{"compound": "F⁺ fragment ion production via e⁻ + CF3CH2CHF2 → CHF2CH2CF2 + F⁺ + 2e⁻ in the gas phase", "system": "parent molecule: 1,1,1,3,3-pentafluoropropane", "method": "ωB97M-V//ωB97X-D3(BJ)", "thermochemical onset at 0 K [eV]": 22.85}
{"compound": "bare (110) face of molybdenum", "system": "Mo(CO)6 adsorbed on a full inhibitor layer of 2,2,6,6-tetramethyl-3,5-heptanedione (enol) (bound by Hthd → C11H19O2* + ½ H2; 1.3 per nm²), 1.54 nm² supercell, gas pressure 10 Pa", "method": "transition-state theory on r2SCAN+rVV10", "remark": "not checked against measurements; it binds more strongly between the inhibitors; with estimated vibrations", "log10 θeq of the intact molecule at 250 °C, neglecting reactions": -9.5}
{"compound": "Cs + Hg system (two neutral atoms in free space)", "system": "lowest-energy state found, ratio of the interatomic potential to the unscreened nuclear repulsion", "method": "scalar-relativistic r2SCAN", "remark": "not checked against measurements", "Coulomb screening factor for atoms 0.4 Å apart": 0.0582, "Coulomb screening factor for atoms 0.45 Å apart": 0.0459, "Coulomb screening factor for atoms 0.5 Å apart": 0.0371, "Coulomb screening factor for atoms 0.6 Å apart": 0.0249, "Coulomb screening factor for atoms 0.7 Å apart": 0.0169, "Coulomb screening factor for atoms 0.8 Å apart": 0.0118}
{"compound": "Cu substituting for Ru at the coincidence interface of RuAl(110) with N-terminated TiN(111)", "system": "substituting on the most open Ru site, one solute atom per 1.64 nm², matched at 13:21 surface cells, rotated by 11.3°, TiN strained by 1.7% and -1.2%", "method": "r2SCAN meta-GGA", "remark": "not checked against measurements; an idealized interface, with no sites tried inside the TiN", "ΔE_seg from a substitutional site in bulk RuAl (negative = attractive) [eV]": 0.08}
{"compound": "zinc-blende GaAs", "space_group": "F-43m", "system": "P on Ga's site, charge +1, spin 1/2, about C3v symmetry, nucleus: P with 4 As at 2.42 to 2.46 Å, part of the defect, 2.46 Å from the atom with the most spin", "method": "PBEsol on HSE06 geometries", "remark": "the isotropic part lacks core polarization; in a test radical the isotropic part was over 25% off the all-electron value", "³¹P Fermi contact hyperfine constant [MHz]": 2391, "axial hyperfine parameter b of phosphorus-31 (with A∥ = a + 2b) [MHz]": 6.64}
{"compound": "hydroxylated m-HfO2(-111) with terminal and bridging OH coverages of 2.3 and 2.3 nm⁻²", "system": "surface O atom (bonded to Hf, and to Hf of the adsorbate; 0.3 Å above the adsorbate-free surface's top heavy atom) beside the adsorbed product of the step O-H* + O-Hf(C5H5)(NMe2)2* → (O)2Hf(C5H5)(NMe2)* + HNMe2 (earlier: HfCp(NMe2)3 binds at O-H and loses NMe2 as HNMe2), adsorbed at a surface density of 0.76 × 10¹⁴ per cm²", "method": "HSE06 ΔSCF on r2SCAN+rVV10 geometries", "remark": "its lab check passed, but had no case like this; the product may have lower forms", "O 1s BE (vs. E_vac of the adsorbate-free surface, one-point calibration to experiment) [eV]": 533.94, "EB(O 1s) − EB(substrate O 1s) [eV]": -1.26}
{"compound": "wurtzite AlN", "system": "P_Al, ground-state configuration in each charge state", "method": "DD-r2SCAN", "remark": "not checked against measurements", "V_rel (q = 0) [Å^3]": 3.6, "slope of the defect formation energy versus biaxial strain in the (001) plane (tensile positive) for charge state 0 [meV/%]": 101, "slope of defect formation energy vs. axial tensile strain, uniaxial stress in the [100] direction, q = 0 [meV/%]": 36}
{"compound": "Au", "space_group": "Fm-3m", "system": "freestanding NW (wire axis ∥ [110], D = 0.73 nm), 7-atom repeat unit", "method": "r2SCAN meta-GGA", "average relaxation-induced bond strain with respect to the ideal as-cut geometry [%]": -1.9, "maximum internuclear distance across the wire [Å]": 5.7}